First-principles data

amorphous InGaZnO4 (cooled at 3 K/ps), Ga atom (bonded to 5 O; to 4 O without the defect; 2.77 Å from the defect) at interstitial H (charge -1; as a hydroxyl; nearest metals Ga at 2.2 Å, In at 2.5 Å, Zn at 2.6 Å, Ga at 2.7 Å and Ga at 2.8 Å); r²SCAN (remark: such values missed their lab check; a learned potential made the glass; it may ionize in a larger cell; metals trap two of the electrons, and in HSE06 such forms are almost never as stable as charge +1; includes a lasting rearrangement of the glass; the sign means little, as η is near 1); ⁷¹Ga quadrupolar coupling constant C_Q 21.1 MHz; quadrupole asymmetry parameter η 0.94
OCCHCO adsorbed on the Co(0001) surface; rev-vdW-DF2; nearest-neighbour O_ads–Co_surf distance 1.98 Å; nearest-neighbour C_ads–Co_surf distance 1.92 Å; O–C bond length in the adsorbate 1.30 Å; longest carbon-carbon bond length in the adsorbate 1.43 Å; C–H bond length in the adsorbate 1.10 Å
(301) symmetric tilt grain boundary with tilt axis [010] in C11b MoSi2; r²SCAN; r_void,max (void center to nearest nucleus) 2.11 Å
non-crystalline Al2O3 carrying 7.2 OH per nm² of surface, O atom (bonded to H and Si, and to Al of the surface) of intact adsorbed SiMe3(OH), adsorbate coverage of 0.90 per nm²; HSE06 ΔSCF on r2SCAN+rVV10 geometries (remark: not checked against measurements; one small patch, and a learned potential made the glass; the surface is metastable, as it has a lower form); core-level O 1s binding-energy shift (relative to O bonded to H and Si in gaseous SiMe3(OH)) 0.97 eV